First-principles data

We ran LAK on ZrSiC$_2$ in R3m, rhombohedral (at a pressure of 5 GPa) and found that its mean electron mass is 0.74 electron masses. We ran r2SCAN+SOC on InSc$_2$YN$_4$ in I4/mmm, tetragonal and found that its mean electron mass is 0.36 electron masses. When InB2N3 in Amm2 is calculated with rev-vdW-DF2 (remark: doubtful: the gap is so narrow that the bands may be inverted), the mean electron mass is 0.37 electron masses. When Cd$_4$Be$_2$SeTe$_5$ in Pmm2, orthorhombic is calculated with GGA-PBEsol, the mean electron mass is 0.12 electron masses.